| formula | symmetry | system | method | result |
|---|---|---|---|---|
| tungsten(VI) oxide (WO₃) | P2₁/c, #14 | manganese-on-tungsten substitution (MnW) | r2SCAN | Q_Bader(Mn), q = -2 2.08 e; Q_Bader(Mn), q = -4 1.99 e |
| hexagonal lanthana | P3̄m1, #164 | interstitial manganese atom (Mnᵢ) | r2SCAN | Q_Bader(Mn), q = -2 -0.06 e |